Calculated properties

DFT (r2SCAN) run on Ni2CuAl2 (space group I4/mmm, #139) (remark: doubtful: it includes the strain energy of another functional's geometry) finished: ΔH_f = -0.40 eV/atom
DFT (r2SCAN) run on SnGe2S3 (space group C2/m) (remark: doubtful: it includes the strain energy of another functional's geometry) finished: ΔH_f = -0.22 eV/atom
PET-MAD-S 1.6 (machine-learned potential) run on In4AlP2As3 (space group C2, #5) finished: ΔH_f = -0.43 eV/atom
SevenNet-0+D3(BJ) (machine-learned potential) run on TiSi3O8 (space group C2, #5) finished: ΔH_f = -2.86 eV/atom